DFT results

r2SCAN+rVV10 predicts that an isolated sheet of trigonal Bi₂Pb₂S₅ (P-3m1) (2 ML) has an average nearest-neighbor distance of 2.852 Å, a vertical height h between the lowest and highest atoms of 29.77 Å and a mean interlayer distance of 16.24 Å.

r2SCAN meta-GGA gives Se-site As (As_Se) (site 2 of 2) in tetragonal BiCu₂LaO₂Se₂ (P4mm) (1 in every 8 substituted) an a-axis lattice constant of 3.993 Å, a c-axis length of 8.936 Å, an average distance from the dopant site to its 4 nearest neighbors of 2.415 Å and a volume change per atom of 0.382 %.

DFT (PBEsol) predicts that the (11-20) surface of Rb2NaMnH6 (P-3m1) (8.9 Å film) (remark: doubtful: two programs disagree under PBEsol) has a largest atomic spin magnetic moment of 1.808 Bohr magnetons.

DFT (PBEsol) predicts that P-site Sb (Sb_P) (8-fold site) in tetragonal ZrNiP₂ (P4/nmm) (1 in every 16 substituted) has a substitution energy of 1.59 eV.

DFT (PBEsol) predicts that a (1 0 0) slab of orthorhombic IrTa (Pmma) (20.6 Å thin film) has a near-Fermi-level density of states (DOS, window half-width ≈ 0.2 eV) of 0.685 states/eV per atom.

HSE06 hybrid DFT gives a (1 0 0) slab of orthorhombic Sc₂Si₃ (Fdd2) (4.5 Å thin film) (remark: doubtful: it includes the strain energy of another functional's geometry) a γ_surf of 1.20 J m⁻².

HSEsol gives triclinic Ge₄C (P-1) a near-Fermi-level density of states (DOS, window half-width ≈ 0.4 eV) of 0.034 states/eV per atom.

DFT (PBEsol) predicts that a (0 0 1) slab of tetragonal VTiGe (P4/nmm) (7.0 Å thin film) has a work function Φ of 3.37 eV.

HSE06 hybrid DFT predicts that Ga-site Al (Al_Ga) (site 3 of 3) in tetragonal Ga₄ZnCu₃Ca₂ (P-4m2) (1 in every 16 substituted) (remark: doubtful: the cells may differ in a second way, such as a distortion that only some of them made, so their differences needn't come from the stated change) has a near-Fermi-level density of states (DOS, window half-width ≈ 0.4 eV) of 0.342 states/eV per atom.

HSE06 hybrid DFT predicts that monoclinic ordered Cs₀.₅Rb₀.₅Ag₃Te₂ (C2/m) has an a-axis lattice constant of 18.04 Å, a lattice constant b of 6.154 Å, a c-axis length of 10.66 Å, a ρ of 4.779 g/cm³, an average nearest-neighbor distance of 2.873 Å and a β (conventional cell) of 126.1 deg.

optB88-vdW predicts that a (1 0 1) slab of tetragonal RhIrTi₄ (P4/mmm) (5.8 Å thin film) has a work function Φ of 2.86 eV.

rev-vdW-DF2 predicts that a neutral Ni antisite on the Sb site (Ni_Sb) (site 2 of 3) in monoclinic Ni₅Nb₃Sb₅ (C2) (26-atom host supercell, chemical potentials taken from the elemental phases) (remark: doubtful: it includes the strain energy of another functional's geometry) has a formation enthalpy of 3.31 eV.

HISS gives a (0 1 0) slab of monoclinic Ni₃PdCo (Cm) (7.6 Å thin film) a near-Fermi-level density of states (DOS, window half-width ≈ 0.2 eV) of 0.236 states/eV per atom, a spin polarization ratio near the Fermi energy of -8.49 % and a largest atomic spin magnetic moment of 2.385 Bohr magnetons.

r2SCAN+rVV10 gives the (111) surface of La6NiSn2 (Fm-3m) (17.6 Å film) a γ_surf of 0.81 J m⁻².

MACE-MPA-0 (machine-learned potential) gives the (100) surface of Ni2AuCu (I-4m2) (7.3 Å film) a γ_surf of 1.60 J m⁻².

r2SCAN meta-GGA gives monoclinic NiCoZr₂ (P2₁/m) a near-Fermi-level density of states (DOS, window half-width ≈ 0.2 eV) of 0.814 states/eV per atom.